Compound & Case & Theory & Highest occupied level of the slab relative to the vacuum level before the reaction [eV] & Slab LUMO energy relative to vacuum before the reaction step [eV] & E_HOMO − E_vac of the slab after the reaction step with any gaseous product removed [eV] & E_LUMO of the reacted slab vs. vacuum (any gas-phase product removed) [eV] \\
\hline
(101)-oriented alpha-cristobalite SiO2 with a silanol number of 4.9 OH/nm2 (all single silanols) & reaction O-AlMeCl* + H2O → O-AlMe(OH)* + HCl (co-reactant's ligand exchange; following O-H* + AlMe2Cl → O-AlMeCl* + CH4; the grafted Al is bonded to one O and one OH of the surface), 1.63 nm² cell & r2SCAN+rVV10 & -7.32 & -1.82 & -7.00 & -1.47 \\